| Compound | Symmetry | Functional | Remark | Formation energy from the elements [eV atom⁻¹] |
|---|---|---|---|---|
| GaAlBAs3 | P3m1, #156 | SCAN | doubtful: it includes the strain energy of another functional's geometry | -0.16 |